Simulation summary

| Formula | Symmetry | Case | Method | Result |
|---|---|---|---|---|
| In₂Au | Fm3̄m | +1% (001) biaxial strain | DFT-PBEsol | electronic density of states near the Fermi level (within about 0.2 eV) 0.351 states/eV per atom; average Fermi velocity 11.31 10⁵ m/s; strain energy E_s 1.242 meV per atom; average of the two in-plane principal stresses (tension taken as positive) 0.963 GPa |
| MoReTe4 | P-6m2 | - | PBE+D3(BJ) | electronic density of states near the Fermi level (within about 0.2 eV) 0.565 states/eV per atom; spin polarization near the Fermi level 24.24 %; maximum spin magnetic moment on a single atom 0.488 μB |
| hexagonal close-packed tin | - | at a pressure of 4.5 GPa | BLYP | electronic density of states near the Fermi level (within about 0.2 eV) 0.537 states/eV per atom |
| VSnS4 | - | sheet, on the lattice of VSnSe4 | DFT-PBEsol | electronic density of states near the Fermi level (within about 0.2 eV) 0.484 states/eV per atom |